Calculated properties

| Formula | Symmetry | Functional | Result |
|---|---|---|---|
| magnesium zinc fluoride (MgZnF4) | Cmmm | RPBE | formation enthalpy -2.96 eV atom⁻¹ |
| tantalum ruthenium iridium oxide (Ta2RuIrO8) | Cmmm | SevenNet-0 (machine-learned potential) | lowest ω_opt(Γ) (< 0 if imaginary) 16.77 cm^-1 |